Computed values

1. am-InGaZnO4, O atom (bonded to 2 Ga and 1 Zn; 2.32 Å from the defect) at interstitial H (charge +1; as a hydroxyl; nearest metals Ga at 2.4 Å, Ga at 2.5 Å, Zn at 2.7 Å, Ga at 3.0 Å and Ga at 3.1 Å): DFT-r2SCAN (remark: such values missed their lab check; a learned potential made the glass) ¹⁷O quadrupole coupling constant (C_Q) 5.67 MHz, asymmetry ηQ of the quadrupole coupling tensor 0.26